Simulation summary

We ran r2SCAN meta-GGA on BaSr2O3 (space group P-3m1) (substrate: GaN(0001)) and found that its strain ε at the optimal simple lattice match with GaN(0001) is 14.7 %, its lattice mismatch strain on GaN(0001) (best symmetry-preserving match) is 1.5 %, its misfit strain for the best simple symmetry-preserving match to GaN(0001) is 14.7 % and its MCIA on GaN(0001) (mismatch ≤ 2%) is 35 Å².